Simulation summary

DFT-LDA predicts that YIn<sub>3</sub>N<sub>4</sub> (space group #221) (remark: doubtful: the average over energy may be far from the value at the Fermi level itself, and can even change the other way) has a density of states within about 0.4 eV of the Fermi level of 0.244 states/eV per atom.